When gaseous SnMeBr3 (name: tribromo(methyl)tin) is calculated with binary-encounter-Bethe (BEB) theory on Hartree-Fock orbitals with an ωB97M-V threshold (remark: not checked against measurements), the maximum of the total ionization cross section σ_ion(E) for electron collisions is 17.9 Å² and the electron ionization (EI) cross-section peak energy is 63 eV.